{"formula": "Ca2PdGe2", "sg": "#12", "xc": "r2SCAN", "intraband plasma frequency [eV]": 3.28, "v_F,rms [×10⁵ m/s]": 5.06, "product of resistivity and mean free path [×10⁻¹⁶ Ω m²]": 24.7, "plasma frequency along the direction where it is lowest [eV]": 1.98, "plasma frequency along the direction where it is highest [eV]": 4.22, "best-axis ρλ [×10⁻¹⁶ Ω m²]": 15.4}
{"formula": "Y2PdSn3", "sg": "Cm", "xc": "r2SCAN", "intraband plasma frequency [eV]": 3.02, "v_F,rms [×10⁵ m/s]": 3.76, "product of resistivity and mean free path [×10⁻¹⁶ Ω m²]": 21.5, "plasma frequency along the direction where it is lowest [eV]": 2.66, "plasma frequency along the direction where it is highest [eV]": 3.31, "best-axis ρλ [×10⁻¹⁶ Ω m²]": 16.9}
{"formula": "La2Pd2Si", "sg": "#15", "xc": "r2SCAN", "intraband plasma frequency [eV]": 1.65, "v_F,rms [×10⁵ m/s]": 2.78, "product of resistivity and mean free path [×10⁻¹⁶ Ω m²]": 55.1, "plasma frequency along the direction where it is lowest [eV]": 1.11, "plasma frequency along the direction where it is highest [eV]": 2.14, "best-axis ρλ [×10⁻¹⁶ Ω m²]": 35.6}
{"formula": "Ti2Ta6W", "sg": "#164", "xc": "r2SCAN", "intraband plasma frequency [eV]": 4.33, "v_F,rms [×10⁵ m/s]": 3.33, "product of resistivity and mean free path [×10⁻¹⁶ Ω m²]": 9.82, "plasma frequency along the direction where it is lowest [eV]": 4.29, "plasma frequency along the direction where it is highest [eV]": 4.39, "best-axis ρλ [×10⁻¹⁶ Ω m²]": 9.37}
{"formula": "CrCo2Ir", "sg": "#40", "xc": "r2SCAN", "intraband plasma frequency [eV]": 3.45, "v_F,rms [×10⁵ m/s]": 2.96, "product of resistivity and mean free path [×10⁻¹⁶ Ω m²]": 14.1, "plasma frequency along the direction where it is lowest [eV]": 3.43, "plasma frequency along the direction where it is highest [eV]": 3.46, "best-axis ρλ [×10⁻¹⁶ Ω m²]": 13.0}
{"formula": "Cs2TlF6", "sg": "#225", "xc": "r2SCAN", "intraband plasma frequency [eV]": 0.62, "v_F,rms [×10⁵ m/s]": 0.57, "product of resistivity and mean free path [×10⁻¹⁶ Ω m²]": 78.0, "spin polarization of the current [%]": -100}
{"formula": "Hf3Ga4", "sg": "#63", "xc": "r2SCAN", "intraband plasma frequency [eV]": 3.53, "v_F,rms [×10⁵ m/s]": 4.46, "product of resistivity and mean free path [×10⁻¹⁶ Ω m²]": 18.5, "plasma frequency along the direction where it is lowest [eV]": 3.46, "plasma frequency along the direction where it is highest [eV]": 3.60, "best-axis ρλ [×10⁻¹⁶ Ω m²]": 17.4}
{"formula": "Sc2CoCuC", "sg": "#123", "xc": "r2SCAN", "intraband plasma frequency [eV]": 2.87, "v_F,rms [×10⁵ m/s]": 4.05, "product of resistivity and mean free path [×10⁻¹⁶ Ω m²]": 25.7, "plasma frequency along the direction where it is lowest [eV]": 2.77, "plasma frequency along the direction where it is highest [eV]": 2.93, "best-axis ρλ [×10⁻¹⁶ Ω m²]": 25.0}
{"formula": "TaNb5Rh2", "sg": "P-4m2", "xc": "r2SCAN", "intraband plasma frequency [eV]": 3.70, "v_F,rms [×10⁵ m/s]": 4.24, "product of resistivity and mean free path [×10⁻¹⁶ Ω m²]": 15.9, "plasma frequency along the direction where it is lowest [eV]": 3.63, "plasma frequency along the direction where it is highest [eV]": 3.74, "best-axis ρλ [×10⁻¹⁶ Ω m²]": 15.7}
{"formula": "La2Ir4Sn3Ge", "sg": "P-4m2", "xc": "r2SCAN", "intraband plasma frequency [eV]": 3.50, "v_F,rms [×10⁵ m/s]": 4.33, "product of resistivity and mean free path [×10⁻¹⁶ Ω m²]": 18.7, "plasma frequency along the direction where it is lowest [eV]": 1.87, "plasma frequency along the direction where it is highest [eV]": 4.08, "best-axis ρλ [×10⁻¹⁶ Ω m²]": 14.0}
{"formula": "Y2ScIr2", "sg": "P4/mbm", "xc": "r2SCAN", "intraband plasma frequency [eV]": 2.82, "v_F,rms [×10⁵ m/s]": 3.52, "product of resistivity and mean free path [×10⁻¹⁶ Ω m²]": 23.8, "plasma frequency along the direction where it is lowest [eV]": 2.79, "plasma frequency along the direction where it is highest [eV]": 2.86, "best-axis ρλ [×10⁻¹⁶ Ω m²]": 23.7}
{"formula": "La7Ir2Te2", "sg": "#44", "xc": "r2SCAN", "intraband plasma frequency [eV]": 1.28, "v_F,rms [×10⁵ m/s]": 1.81, "product of resistivity and mean free path [×10⁻¹⁶ Ω m²]": 60.5, "plasma frequency along the direction where it is lowest [eV]": 0.86, "plasma frequency along the direction where it is highest [eV]": 1.66, "best-axis ρλ [×10⁻¹⁶ Ω m²]": 40.5}
{"formula": "Sr2MgIn3Al4", "sg": "#115", "xc": "r2SCAN", "intraband plasma frequency [eV]": 3.75, "v_F,rms [×10⁵ m/s]": 8.06, "product of resistivity and mean free path [×10⁻¹⁶ Ω m²]": 29.7, "plasma frequency along the direction where it is lowest [eV]": 1.67, "plasma frequency along the direction where it is highest [eV]": 4.43, "best-axis ρλ [×10⁻¹⁶ Ω m²]": 21.6}
{"formula": "SrPd3As", "sg": "#129", "xc": "r2SCAN", "intraband plasma frequency [eV]": 3.24, "v_F,rms [×10⁵ m/s]": 4.02, "product of resistivity and mean free path [×10⁻¹⁶ Ω m²]": 20.4, "plasma frequency along the direction where it is lowest [eV]": 3.19, "plasma frequency along the direction where it is highest [eV]": 3.32, "best-axis ρλ [×10⁻¹⁶ Ω m²]": 17.2}
{"formula": "PdGaAl", "sg": "#107", "xc": "r2SCAN", "intraband plasma frequency [eV]": 6.89, "v_F,rms [×10⁵ m/s]": 11.1, "product of resistivity and mean free path [×10⁻¹⁶ Ω m²]": 11.7, "plasma frequency along the direction where it is lowest [eV]": 4.34, "plasma frequency along the direction where it is highest [eV]": 7.86, "best-axis ρλ [×10⁻¹⁶ Ω m²]": 9.19}
{"formula": "CaPd2Ga3", "sg": "#191", "xc": "r2SCAN", "intraband plasma frequency [eV]": 5.74, "v_F,rms [×10⁵ m/s]": 6.92, "product of resistivity and mean free path [×10⁻¹⁶ Ω m²]": 11.5, "plasma frequency along the direction where it is lowest [eV]": 5.67, "plasma frequency along the direction where it is highest [eV]": 5.86, "best-axis ρλ [×10⁻¹⁶ Ω m²]": 11.2}
{"formula": "Mn3AuN", "sg": "Pm-3m", "xc": "r2SCAN", "intraband plasma frequency [eV]": 3.23, "v_F,rms [×10⁵ m/s]": 4.34, "product of resistivity and mean free path [×10⁻¹⁶ Ω m²]": 23.1, "spin polarization of the current [%]": 35}
{"formula": "PdPt2Cu6", "sg": "#166", "xc": "r2SCAN", "intraband plasma frequency [eV]": 5.39, "v_F,rms [×10⁵ m/s]": 6.26, "product of resistivity and mean free path [×10⁻¹⁶ Ω m²]": 11.5, "plasma frequency along the direction where it is lowest [eV]": 4.64, "plasma frequency along the direction where it is highest [eV]": 6.63, "best-axis ρλ [×10⁻¹⁶ Ω m²]": 7.05}
{"formula": "In3Ga2Bi2", "sg": "#12", "xc": "r²SCAN+rVV10", "intraband plasma frequency [eV]": 5.43, "v_F,rms [×10⁵ m/s]": 8.61, "product of resistivity and mean free path [×10⁻¹⁶ Ω m²]": 15.3, "plasma frequency along the direction where it is lowest [eV]": 4.85, "plasma frequency along the direction where it is highest [eV]": 6.10, "best-axis ρλ [×10⁻¹⁶ Ω m²]": 12.8}
{"formula": "Sc2ZrS", "sg": "#160", "xc": "r2SCAN", "intraband plasma frequency [eV]": 2.96, "v_F,rms [×10⁵ m/s]": 3.04, "product of resistivity and mean free path [×10⁻¹⁶ Ω m²]": 17.5, "plasma frequency along the direction where it is lowest [eV]": 2.87, "plasma frequency along the direction where it is highest [eV]": 3.01, "best-axis ρλ [×10⁻¹⁶ Ω m²]": 16.7}
{"formula": "LaYIn2", "sg": "#123", "xc": "r2SCAN", "intraband plasma frequency [eV]": 3.49, "v_F,rms [×10⁵ m/s]": 5.25, "product of resistivity and mean free path [×10⁻¹⁶ Ω m²]": 24.1, "plasma frequency along the direction where it is lowest [eV]": 3.41, "plasma frequency along the direction where it is highest [eV]": 3.54, "best-axis ρλ [×10⁻¹⁶ Ω m²]": 23.3}
{"formula": "CaLa2Ni3Pt6", "sg": "#166", "xc": "r2SCAN", "intraband plasma frequency [eV]": 2.95, "v_F,rms [×10⁵ m/s]": 3.50, "product of resistivity and mean free path [×10⁻¹⁶ Ω m²]": 21.1, "plasma frequency along the direction where it is lowest [eV]": 2.44, "plasma frequency along the direction where it is highest [eV]": 3.18, "best-axis ρλ [×10⁻¹⁶ Ω m²]": 19.3}
{"formula": "InGa5", "sg": "Cmmm", "xc": "r2SCAN", "intraband plasma frequency [eV]": 10.63, "v_F,rms [×10⁵ m/s]": 15.3, "product of resistivity and mean free path [×10⁻¹⁶ Ω m²]": 6.89, "plasma frequency along the direction where it is lowest [eV]": 10.25, "plasma frequency along the direction where it is highest [eV]": 10.92, "best-axis ρλ [×10⁻¹⁶ Ω m²]": 6.62}
{"formula": "Sr2Bi3", "sg": "#52", "xc": "r²SCAN+rVV10", "intraband plasma frequency [eV]": 2.86, "v_F,rms [×10⁵ m/s]": 6.60, "product of resistivity and mean free path [×10⁻¹⁶ Ω m²]": 41.3, "plasma frequency along the direction where it is lowest [eV]": 1.40, "plasma frequency along the direction where it is highest [eV]": 3.42, "best-axis ρλ [×10⁻¹⁶ Ω m²]": 29.3}
{"formula": "GdY2Mg3ZnGa2", "sg": "#38", "xc": "r2SCAN", "intraband plasma frequency [eV]": 2.36, "v_F,rms [×10⁵ m/s]": 3.48, "product of resistivity and mean free path [×10⁻¹⁶ Ω m²]": 33.2, "plasma frequency along the direction where it is lowest [eV]": 1.21, "plasma frequency along the direction where it is highest [eV]": 3.65, "best-axis ρλ [×10⁻¹⁶ Ω m²]": 14.3}
{"formula": "Ni21SnB20", "sg": "#221", "xc": "r2SCAN", "intraband plasma frequency [eV]": 2.26, "v_F,rms [×10⁵ m/s]": 1.86, "product of resistivity and mean free path [×10⁻¹⁶ Ω m²]": 19.2}
{"formula": "ZrPdSb", "sg": "#62", "xc": "r2SCAN", "intraband plasma frequency [eV]": 2.49, "v_F,rms [×10⁵ m/s]": 3.43, "product of resistivity and mean free path [×10⁻¹⁶ Ω m²]": 28.3, "plasma frequency along the direction where it is lowest [eV]": 2.01, "plasma frequency along the direction where it is highest [eV]": 2.87, "best-axis ρλ [×10⁻¹⁶ Ω m²]": 21.5}
{"formula": "FeNi14Al", "sg": "#38", "xc": "r2SCAN", "intraband plasma frequency [eV]": 4.98, "v_F,rms [×10⁵ m/s]": 3.11, "product of resistivity and mean free path [×10⁻¹⁶ Ω m²]": 8.86, "plasma frequency along the direction where it is lowest [eV]": 4.55, "plasma frequency along the direction where it is highest [eV]": 5.28, "best-axis ρλ [×10⁻¹⁶ Ω m²]": 7.12}
{"formula": "CoPtSn4", "sg": "P4/mmm", "xc": "r2SCAN", "intraband plasma frequency [eV]": 4.76, "v_F,rms [×10⁵ m/s]": 8.08, "product of resistivity and mean free path [×10⁻¹⁶ Ω m²]": 18.7, "plasma frequency along the direction where it is lowest [eV]": 4.16, "plasma frequency along the direction where it is highest [eV]": 5.04, "best-axis ρλ [×10⁻¹⁶ Ω m²]": 17.0}
{"formula": "BaSrAgGe3", "sg": "Fmmm", "xc": "r2SCAN", "intraband plasma frequency [eV]": 1.23, "v_F,rms [×10⁵ m/s]": 2.82, "product of resistivity and mean free path [×10⁻¹⁶ Ω m²]": 103, "plasma frequency along the direction where it is lowest [eV]": 0.91, "plasma frequency along the direction where it is highest [eV]": 1.68, "best-axis ρλ [×10⁻¹⁶ Ω m²]": 57.6}
{"formula": "Nb12AlSn3", "sg": "#47", "xc": "r2SCAN", "intraband plasma frequency [eV]": 2.94, "v_F,rms [×10⁵ m/s]": 2.09, "product of resistivity and mean free path [×10⁻¹⁶ Ω m²]": 13.1, "plasma frequency along the direction where it is lowest [eV]": 2.86, "plasma frequency along the direction where it is highest [eV]": 3.01, "best-axis ρλ [×10⁻¹⁶ Ω m²]": 12.8}
{"formula": "Co2NiPdAl4", "sg": "#166", "xc": "r2SCAN", "intraband plasma frequency [eV]": 6.01, "v_F,rms [×10⁵ m/s]": 9.11, "product of resistivity and mean free path [×10⁻¹⁶ Ω m²]": 12.7, "plasma frequency along the direction where it is lowest [eV]": 5.85, "plasma frequency along the direction where it is highest [eV]": 6.08, "best-axis ρλ [×10⁻¹⁶ Ω m²]": 12.4}